formula; space group; functional; net magnetic moment [μB/atom]
BeCu3; P4/mmm; r2SCAN; 0.0